First-principles data

the Bethe-Salpeter equation (on r²SCAN's bands) run on SrB2H6 (R3m, no. 160) finished: total oscillator strength of the first bright exciton = 0.40 per nm³, height of the lowest singlet exciton above the lowest triplet = 191.5 meV, best-polarised oscillator strength of the first bright exciton = 0.6 per nm³, binding energy of the lowest singlet exciton by the Bethe-Salpeter equation = 1.371 eV, height of the first bright exciton above the lowest singlet = 0.000 meV, separation of the lowest singlet from the first that isn't dark = 0.000 meV
the Bethe-Salpeter equation (on r²SCAN's bands) run on KNa2Mg2H7 (I4/mmm, no. 139) finished: total oscillator strength of the first bright exciton = 0.47 per nm³, best-polarised oscillator strength of the first bright exciton = 0.7 per nm³, binding energy of the lowest singlet exciton by the Bethe-Salpeter equation = 0.779 eV, height of the first bright exciton above the lowest singlet = 0.000 meV, separation of the lowest singlet from the first that isn't dark = 0.000 meV
the Bethe-Salpeter equation (on r²SCAN's bands) run on lutetium tribromide (P63/mmc, no. 194) finished: total oscillator strength of the first bright exciton = 1.58 per nm³, height of the lowest singlet exciton above the lowest triplet = 36.0 meV, binding energy of the lowest singlet exciton by the Bethe-Salpeter equation = 0.894 eV, height of the first bright exciton above the lowest singlet = 255 meV
the Bethe-Salpeter equation (on r²SCAN's bands) run on KPN2 (I-42d, no. 122) finished: total oscillator strength of the first bright exciton = 2.08 per nm³, height of the lowest singlet exciton above the lowest triplet = 89.4 meV, best-polarised oscillator strength of the first bright exciton = 3.1 per nm³, binding energy of the lowest singlet exciton by the Bethe-Salpeter equation = 0.440 eV, height of the first bright exciton above the lowest singlet = 0.000 meV, separation of the lowest singlet from the first that isn't dark = 0.000 meV
the Bethe-Salpeter equation (on r²SCAN's bands) run on alpha-cuprous tetrachloroaluminate finished: total oscillator strength of the first bright exciton = 0.41 per nm³, height of the lowest singlet exciton above the lowest triplet = 339.8 meV, best-polarised oscillator strength of the first bright exciton = 0.6 per nm³, binding energy of the lowest singlet exciton by the Bethe-Salpeter equation = 1.042 eV, height of the first bright exciton above the lowest singlet = 0.000 meV
the Bethe-Salpeter equation (on r²SCAN's bands) run on kieserite-type ZnSeO4·H2O finished: total oscillator strength of the first bright exciton = 0.11 per nm³, height of the lowest singlet exciton above the lowest triplet = 430.8 meV, best-polarised oscillator strength of the first bright exciton = 0.3 per nm³, binding energy of the lowest singlet exciton by the Bethe-Salpeter equation = 0.868 eV, height of the first bright exciton above the lowest singlet = 452 meV
the Bethe-Salpeter equation (on r²SCAN's bands) run on Sb(SeO3)F (P21/m, no. 11) finished: total oscillator strength of the first bright exciton = 1.65 per nm³, height of the lowest singlet exciton above the lowest triplet = 702.3 meV, best-polarised oscillator strength of the first bright exciton = 4.9 per nm³, binding energy of the lowest singlet exciton by the Bethe-Salpeter equation = 0.758 eV, height of the first bright exciton above the lowest singlet = 0.000 meV
the Bethe-Salpeter equation (on r²SCAN's bands) run on Na2TiO3 (Fddd, no. 70) finished: total oscillator strength of the first bright exciton = 0.61 per nm³, height of the lowest singlet exciton above the lowest triplet = 79.4 meV, best-polarised oscillator strength of the first bright exciton = 1.8 per nm³, binding energy of the lowest singlet exciton by the Bethe-Salpeter equation = 1.214 eV, height of the first bright exciton above the lowest singlet = 167 meV, separation of the lowest singlet from the first that isn't dark = 150 meV
the Bethe-Salpeter equation (on r²SCAN's bands) run on Pb2(C2O4)Cl2 (C2/m) finished: total oscillator strength of the first bright exciton = 0.53 per nm³, height of the lowest singlet exciton above the lowest triplet = 553.1 meV, binding energy of the lowest singlet exciton by the Bethe-Salpeter equation = 1.495 eV, height of the first bright exciton above the lowest singlet = 906 meV
the Bethe-Salpeter equation (on r²SCAN's bands) run on Cs2CeBr6 (P-3m1, no. 164) finished: total oscillator strength of the first bright exciton = 0.12 per nm³, height of the lowest singlet exciton above the lowest triplet = 2.3 meV, best-polarised oscillator strength of the first bright exciton = 0.2 per nm³, binding energy of the lowest singlet exciton by the Bethe-Salpeter equation = 1.435 eV, height of the first bright exciton above the lowest singlet = 291 meV
the Bethe-Salpeter equation (on r²SCAN's bands) run on ammonium tetrafluorogallate (I4/mcm, no. 140) finished: total oscillator strength of the first bright exciton = 3.38 per nm³, height of the lowest singlet exciton above the lowest triplet = 229.9 meV, best-polarised oscillator strength of the first bright exciton = 5.1 per nm³, binding energy of the lowest singlet exciton by the Bethe-Salpeter equation = 1.544 eV, height of the first bright exciton above the lowest singlet = 398 meV
the Bethe-Salpeter equation (on r²SCAN's bands) run on HgI2-type zinc(II) chloride finished: total oscillator strength of the first bright exciton = 4.49 per nm³, height of the lowest singlet exciton above the lowest triplet = 177.1 meV, best-polarised oscillator strength of the first bright exciton = 6.7 per nm³, binding energy of the lowest singlet exciton by the Bethe-Salpeter equation = 0.694 eV, height of the first bright exciton above the lowest singlet = 0.000 meV, separation of the lowest singlet from the first that isn't dark = 0.000 meV